{"compound": "Hg2Si3O8", "space_group": "P21/c", "method": "r2SCAN", "shear modulus [GPa]": 20, "Young's modulus [GPa]": 46}
{"compound": "CuAgSiTe3", "space_group": "Cc", "system": "temperature: 600, bands: hse06, carriers: holes, doping: 19", "method": "strained cells' stresses (r²SCAN+rVV10)", "longitudinal modulus, as AMSET was given it [GPa]": 82}
{"compound": "lutetium oxyselenide (Lu2O2Se)", "space_group": "P-3m1", "method": "DD-RSH-CAM with spin-orbit coupling", "calculated excess of the least direct gap over the band gap by DD-RSH-CAM [eV]": 0.09}
{"compound": "InZnNS", "space_group": "Pmn2_1", "system": "temperature: 300, grain: 20", "method": "r²SCAN+rVV10", "lattice thermal conductivity along c at 300 K by the Boltzmann equation in r2SCAN [W/(m K)]": 26.97}